First-principles data

HfZrTi2Si8 (Cm, #8) was studied in PBEsol, where its avg. distance from Zr to its 10 NNs equals 2.769 angstrom and its avg. distance from Hf to its 10 NNs equals 2.767 angstrom.